{"formula": "Zr4AuCu", "sg": "#97", "xc": "LDA (VWN)", "density of states within about 0.2 eV of the Fermi level [states/eV per atom]": 1.371}
{"formula": "SrMoO3", "sg": "Imma", "case": "+1.5% uniaxial strain along [001]", "xc": "PBEsol", "energy relative to the unstrained cell [meV/atom]": 1.661, "uniaxial stress, positive in tension [GPa]": 2.853}
{"formula": "Sr2CoTaO6", "sg": "#225", "xc": "SCAN", "calculated band gap [eV]": 1.8}
{"formula": "Na2PdS2", "sg": "#36", "xc": "PET-OMat-S (machine-learned potential)", "shear modulus (Hill average) [GPa]": 14.83, "Young's modulus (Hill average) [GPa]": 39.48, "Poisson's ratio (Hill average)": 0.331, "longitudinal speed of sound in a polycrystal [km/s]": 4.093, "transverse speed of sound in a polycrystal [km/s]": 2.057, "elastic Debye temperature [K]": 250.9}
{"formula": "K2CuAuCl6", "sg": "#139", "xc": "r2SCAN", "volume [Å³/atom]": 26}
{"formula": "EuZn", "sg": "Pnma", "xc": "r2SCAN", "remark": "doubtful: it relaxed to a cell whose proportions differ from the given one's by over 8%", "net magnetic moment [μB/atom]": 3.8}
{"formula": "Mg2PbSe2Te", "sg": "#36", "xc": "r2SCAN", "hole mass (harmonic mean over directions) [m_e]": 1.253}
{"formula": "Zr3Ga3Al2", "sg": "#47", "case": "biaxially strained by +0.75% in the (100) plane", "xc": "HSE06", "density of states within about 0.2 eV of the Fermi level [states/eV per atom]": 0.389, "energy relative to the unstrained cell [meV/atom]": 1.025, "mean in-plane stress, positive in tension [GPa]": 1.015}
{"formula": "AlAg", "sg": "#51", "xc": "HISS", "calculated band gap [eV]": 0.0}
{"formula": "Ba3Y4O9", "sg": "#146", "case": "biaxially strained by +2% in the (10-10) plane", "xc": "PET-OMAD-S (machine-learned potential)", "energy relative to the unstrained cell [meV/atom]": 7.656, "mean in-plane stress, positive in tension [GPa]": 3.640}
{"formula": "ordered Mg0.5Zn0.5HfPt2", "sg": "#166", "xc": "MACE-MPA-0 (machine-learned potential)", "volume [Å³/atom]": 17}
{"formula": "Ag3Pd3InSb", "sg": "#44", "case": "biaxially strained by -2.4% in the (010) plane", "xc": "r2SCAN", "longest distance from Pd to its first shell of neighbours [Å]": 3.394, "strain normal to the (010) plane [%]": 2.502}